Simulation summary

formula & symmetry & system & theory & result \\
\hline
Zn$_2$Mn$_6$CN & P4/mmm, No. 123 & - & r2SCAN & calculated band-gap energy 0.00 eV \\
Zr$_{12}$CdCa$_7$O$_{32}$ & Cm, No. 8 & - & r2SCAN & E$_{form}$ -3.48 eV per atom \\
ZrSc$_3$Si$_8$ & Pmm2, No. 25 & - & r2SCAN & volume 16.8 Å3/atom \\
SnGa$_2$MgN$_4$ & Pmn2$_1$, No. 31 & - & r²SCAN+rVV10 & E$_{form}$ -0.61 eV per atom \\
Ti$_{32}$N$_{31}$ & Pm-3m, No. 221 & no spin & r2SCAN & volume 9.6 Å3/atom \\
Zr$_2$Sb$_2$H & P-4m2, No. 115 & - & r²SCAN+rVV10 & E$_{form}$ -0.67 eV per atom \\
PdBaSb$_2$ & P4/nmm, No. 129 & - & r²SCAN+rVV10 & volume 29.6 Å3/atom \\
PtSi$_2$ & Pnnm, No. 58 & (101) surface plane & r2SCAN & surface energy σ 0.91 J/m² \\